crystal  symmetry  case  theory  remark  result
La5Ag2Sb  I4/mcm  neutral V_{La} (12-fold site), 32-atom cell, from the pure elements  PET-OMat-S (machine-learned potential)  -  formation energy 1.10 eV
Sc2Cu2Bi  P4/mbm  (101) face, 10.0 Å film  DFT (r2SCAN)  -  surface energy 1.26 J/m²
beta-MoNi4  -  (100) face, 11.3 Å film  DFT-PBEsol  -  surface energy 3.18 J/m²
Sc2Pt2In  P4/mbm  (100) face, 11.3 Å film  DFT (LDA)  -  work function 3.37 eV
Zr2NiZn3  -  (10-10) film, about 9 Å thick (on the ordered crystal's own axes), with Li for the outermost Zn  HSE12  doubtful  work function 3.34 eV
Ni3Cu2Ga  Cmmm  (100) face, 5.5 Å film  DFT (r2SCAN)  -  work function 4.88 eV
RhPt  I4_1/amd  (110) face, 8.2 Å film  hybrid DFT (HSE06)  -  density of states within about 0.2 eV of the Fermi level 1.058 states/eV per atom
Nb2GaC MAX phase  -  Mo_{Nb}, 1 in 16  DFT (r2SCAN)  -  lattice constant a 3.137 Å; lattice constant c 13.49 Å; mean distance from the doped site to its 3 nearest neighbours 2.145 Å; change in volume per atom -0.500 %
PtZn3  Pm-3m  neutral V_{Pt}, 32-atom cell  DFT (LDA)  -  density of states within about 0.4 eV of the Fermi level 0.315 states/eV per atom
LaCo2P2  P4/nmm  (100) face, 8.0 Å film  r2SCAN+rVV10  doubtful  net magnetic moment 0.11 μB per atom
alpha-PbCl2-type MnF2  -  -  r2SCAN+rVV10  not the ground state  net magnetic moment 1.67 μB per atom
Ta2TiNb3Mo10  Amm2  -  DFT-PBEsol  -  longitudinal speed of sound in a polycrystal 5.889 km/s; transverse speed of sound in a polycrystal 3.014 km/s; elastic Debye temperature 399.4 K
ordered Mg0.5Zn0.5Te  Pna2_1  -  DFT (r2SCAN)  -  formation energy -0.80 eV per atom
Rb2CuF5  P4/mmm  neutral V_{Cu}, 32-atom cell  optPBE-vdW  doubtful: the moment doesn't fit the electron count, so bands are partly filled on this k-mesh  net spin moment of the cell 1.42 μB; largest spin moment on one atom 0.921 μB
2H-YCuO2  P6_3/mmc  -  DFT-PBEsol  -  formation energy -2.41 eV per atom
Pt2CuGa  I4/mmm  (100) face, 7.9 Å film  hybrid DFT (HSE06)  -  calculated band gap 0.00 eV